DFT results

MoS₂Se₂Ta (Cm)
functional: PBE+D3(BJ)
lattice constant a: 12.19 Å
lattice constant b: 3.297 Å
lattice constant c: 5.723 Å
density: 7.293 g/cm³
mean distance to the nearest neighbour: 2.464 Å
β of the conventional cell: 99.00 °

AlN₆Sc₃Y₂ (C2/m)
functional: PBE
lattice constant a: 5.673 Å
lattice constant b: 9.706 Å
lattice constant c: 5.647 Å

AlB₂Ga₂P₅ (Cm), arsenic substituting for phosphorus (As(P)) (next to 4 Ga), 1 in 15
functional: PBE
lattice constant a: 6.296 Å
lattice constant b: 3.636 Å
lattice constant c: 15.21 Å
mean distance from the doped site to its 4 nearest neighbours: 2.376 Å
change in volume per atom: 0.970 %

SnGe (P3m1), Sb substituting for Ge (site 1 of 3), 1 in 12
functional: r2SCAN
lattice constant a: 4.387 Å
lattice constant c: 10.74 Å
mean distance from the doped site to its 4 nearest neighbours: 2.854 Å
change in volume per atom: 2.831 %

zincblende BP (F4̄3m)
functional: PBE
lattice constant a: 4.546 Å
density: 2.954 g/cm³
mean distance to the nearest neighbour: 1.969 Å
shortest distance between two atoms: 1.969 Å
lab value: a = 4.538 Å (zincblende, 298 K), density 2.97 g/cm³ (sphalerite, theoretical (X-ray) density)

9R Li (R3̄m), substitutional gold impurity (Au(Li)) (site 1 of 2), 1 in 48
functional: PBEsol
lattice constant a: 3.043 Å
lattice constant c: 22.24 Å
mean distance from the doped site to its 12 nearest neighbours: 2.864 Å
change in volume per atom: -2.851 %

rorisite (CaClF) (P4/nmm), cesium substituting for calcium (Cs(Ca)), 1 in 8
functional: r2SCAN
lattice constant a: 3.986 Å
lattice constant c: 7.031 Å
mean distance from the doped site to its 4 nearest neighbours: 2.838 Å
change in volume per atom: 8.531 %

BiGa₂In₂P₃ (Cm), tin substituting for indium (Sn(In)) (next to 4 P), 25% Sn
functional: PBEsol
lattice constant a: 14.37 Å
lattice constant b: 3.959 Å
lattice constant c: 7.279 Å
mean distance from the doped site to its 4 nearest neighbours: 2.684 Å
change in volume per atom: -0.197 %

As₂In₅P₃ (Cm), tin substituting for phosphorus (Sn(P)) (site 1 of 3), 16.7% Sn
functional: PBEsol
lattice constant a: 14.18 Å
lattice constant b: 4.206 Å
lattice constant c: 10.49 Å
mean distance from the doped site to its 4 nearest neighbours: 2.753 Å
change in volume per atom: 3.115 %

BiCu₃S₃ (P2₁2₁2₁), germanium substituting for bismuth (Ge(Bi)), 1 in 4
functional: PBE
lattice constant a: 6.853 Å
lattice constant b: 7.844 Å
lattice constant c: 10.19 Å
mean distance from the doped site to its 3 nearest neighbours: 2.448 Å
change in volume per atom: -1.010 %

chalcopyrite CuGaSe₂, indium substituting for gallium (In(Ga)), 1 in 8
functional: PBEsol
lattice constant a: 5.615 Å
lattice constant c: 11.17 Å
mean distance from the doped site to its 4 nearest neighbours: 2.586 Å
change in volume per atom: 1.358 %

TiSi (Cmmm)
functional: PBE
lattice constant a: 3.641 Å
lattice constant b: 4.228 Å
lattice constant c: 3.801 Å
density: 4.310 g/cm³
mean distance to the nearest neighbour: 2.632 Å
shortest distance between two atoms: 2.632 Å
lab value: TiSi (orthorhombic, Pnma): density 4.34 g/cm³ (printed as specific gravity)

Co₂Pd (P3̄m1)
functional: PBE
lattice constant a: 2.629 Å
lattice constant c: 6.301 Å

InN₂Y (P4/mmm)
functional: PBEsol
lattice constant a: 3.372 Å
lattice constant c: 4.770 Å

CdCs₂O₆Se₂ (R3̄m), zinc substituting for cadmium (Zn(Cd)), 1 in 4
functional: PBEsol
lattice constant a: 5.774 Å
lattice constant c: 20.69 Å
mean distance from the doped site to its 6 nearest neighbours: 2.175 Å
change in volume per atom: -1.770 %

ScAlO3 (R3c), Mg substituting for Al, 1 in 8
functional: PBE
lattice constant a: 5.140 Å
lattice constant c: 13.44 Å
mean distance from the doped site to its 6 nearest neighbours: 2.072 Å
change in volume per atom: 1.989 %

CdSn₂Te₃ (P3̄m1)
functional: r2SCAN
lattice constant a: 4.461 Å
lattice constant c: 10.77 Å

1T-PtSe₂ (P3̄m1), phosphorus substituting for selenium (P(Se)), 1 in 18
functional: PBE+D3(BJ)
lattice constant a: 3.763 Å
lattice constant c: 4.791 Å
mean distance from the doped site to its 3 nearest neighbours: 2.415 Å
change in volume per atom: -1.147 %

CdZn3O4 (Cm)
functional: PBEsol
lattice constant a: 12.17 Å
lattice constant b: 3.302 Å
lattice constant c: 5.754 Å
density: 6.048 g/cm³
mean distance to the nearest neighbour: 1.992 Å
β of the conventional cell: 117.7 °

O₃Y₂ (R3̄c)
functional: PBEsol
lattice constant a: 5.753 Å
lattice constant c: 14.94 Å
density: 5.254 g/cm³
mean distance to the nearest neighbour: 2.223 Å
mean distance from Y to its 6 nearest neighbours: 2.279 Å
lab value: O3Y2 (cubic, Mn2O3 type, Ia-3): density 5.01 g/cm³ (X-ray cell dimensions)

CHfNTa (R3m)
functional: LDA
lattice constant a: 3.147 Å
lattice constant c: 15.46 Å

Al₂Ga₃InP₆ (Pmm2), lead substituting for aluminum (Pb(Al)), 1 in 4
functional: PBEsol
lattice constant a: 3.960 Å
lattice constant b: 11.79 Å
lattice constant c: 5.583 Å
mean distance from the doped site to its 4 nearest neighbours: 2.653 Å
change in volume per atom: 3.296 %

GeNi₂Pt₂Si₃ (Pm), palladium substituting for platinum (Pd(Pt)) (site 1 of 2), 25% Pd
functional: PBEsol
lattice constant a: 5.397 Å
lattice constant b: 3.447 Å
lattice constant c: 5.859 Å
mean distance from the doped site to its 10 nearest neighbours: 2.632 Å
change in volume per atom: -0.338 %

NiO₈Ta₂Ti (Imm2)
functional: PBE
lattice constant a: 6.681 Å
lattice constant b: 6.706 Å
lattice constant c: 6.074 Å